Simulation summary

Q: What does DFT (r2SCAN) give for GaPtZr$_2$ [P2$_1$/m, No. 11]?
A: The ρλ figure of merit along the worst transport axis is 20.2 ×10⁻¹⁶ Ω m².

Q: What does DFT (r2SCAN) give for Al$_6$Ru$_5$ [Immm, No. 71]?
A: The ρλ figure of merit along the worst transport axis is 17.0 ×10⁻¹⁶ Ω m².

Task: estimate the DFT (r2SCAN) result for GaRh$_3$ [Pmmn, No. 59].
Answer: ρλ figure of merit along the worst transport axis 21.8 ×10⁻¹⁶ Ω m²

Task: estimate the DFT (r2SCAN) result for La2TiIr3Si4 [P-4m2].
Answer: ρλ figure of merit along the worst transport axis 32.2 ×10⁻¹⁶ Ω m²

Task: estimate the DFT (r2SCAN) result for Ga$_2$In [Imma, No. 74].
Answer: ρλ figure of merit along the worst transport axis 9.33 ×10⁻¹⁶ Ω m²

Task: estimate the DFT (r2SCAN) result for Al$_4$LaTa$_2$ [I4/mmm, No. 139].
Answer: ρλ figure of merit along the worst transport axis 20.5 ×10⁻¹⁶ Ω m²

Q: What does DFT (r2SCAN) give for B$_2$Co$_6$Ge [Immm, No. 71]?
A: The ρλ figure of merit along the worst transport axis is 16.1 ×10⁻¹⁶ Ω m² and the charge-current spin polarization P$_j$ is 67 %.

Task: estimate the DFT (r2SCAN) result for Ir$_2$La$_3$Si$_4$ [C2/m, No. 12].
Answer: ρλ figure of merit along the worst transport axis 33.9 ×10⁻¹⁶ Ω m²